First-principles data

At the r2SCAN meta-GGA level, Sb substituting for Cu at the (111) coherent twin boundary in copper (Cu) (Fm-3m, cubic) (remark: this method missed its lab check) shows a change in fault energy per 1% of sites, estimated for a dilute random solid solution of -5.7 mJ/m². At the rev-vdW-DF2 level, CH₃(ads) on CoAl(110), mixed Al–Co termination (0.91 nm² of surface per periodic cell) (remark: a forced packing, past saturation) shows a Φ at 13.2 adsorbates per nm² of 4.48 eV and an adsorbate Bader charge, averaged over the adlayer, at 13.2 adsorbates/nm² of -0.54 e.